Simulation summary

According to r2SCAN meta-GGA, Al₆WNb (C2/m, #12) has a D(E) averaged from about 0.4 eV below to about 0.4 eV above EF of 0.371 states/eV per atom.

At the WC level, Pd substituting for Pt (site 3 of 3) in CuPt₃La₄ (Pmm2, #25) (site fraction 1/12) shows a D(E) averaged from about 0.4 eV below to about 0.4 eV above EF of 0.803 states/eV per atom.

According to vdW-DF-cx, Ir₂Ba₂SO₃ (Pm, #6) has a D(E) averaged from about 0.4 eV below to about 0.4 eV above EF of 0.363 states/eV per atom.

According to HSE06 hybrid DFT, a neutral Zn-on-Au antisite defect (site 5 of 5) in Zn₃AgAu₁₂ (P4/mmm, #123) (supercell of 32 atoms) has a D(E) averaged from about 0.4 eV below to about 0.4 eV above EF of 0.240 states/eV per atom.

According to DFT (PBEsol), vanadium substituting for Ru in AlRu₂Nb (Fm-3m, #225) (site fraction 1/16) has a D(E) averaged from about 0.4 eV below to about 0.4 eV above EF of 0.222 states/eV per atom, an electron spin polarization in an energy window around EF of -23.81 %, a net magnetic moment of the simulation cell (spin only) of 2.881 Bohr magnetons and a maximum site-projected spin moment of 1.804 Bohr magnetons.

At the DFT (PBEsol) level, AuAl (Pnma) shows a D(E) averaged from about 0.4 eV below to about 0.4 eV above EF of 0.248 states/eV per atom.

At the r2SCAN meta-GGA level, O substituting for N in ordered Hf₀.₅Ti₀.₅N (R-3m, #166) (site fraction 1/14) shows a D(E) averaged from about 0.4 eV below to about 0.4 eV above EF of 0.400 states/eV per atom.

At the HISS level, Cu substituting for Ni (site 2 of 7) in Ni₇PtGe₅Si₃ (Pm, #6) (site fraction 1/14) shows a D(E) averaged from about 0.4 eV below to about 0.4 eV above EF of 0.217 states/eV per atom.